According to r2SCAN+rVV10, 1-hexyne adsorbed on clean (100)-oriented TiN surface (1.16 nm² surface unit cell) has a shortest distance from the molecule's C to the surface's Ti of 2.14 Å, an elongation of the molecule's most stretched C-C bond on adsorption of 12 % and a net Bader charge of the adsorbed molecule of -1.00 e.